First-principles data

formula, symmetry, case, functional, remark, energy relative to the P3m1 ordering with 6% unlike pairs [meV atom⁻¹]
Mo₂Se₃Te, "P6̄m2, no. 187", "ordering with P3m1 symmetry, 15% of pairs unlike", HSE06, doubtful: it includes the strain energy of another functional's geometry, 1.239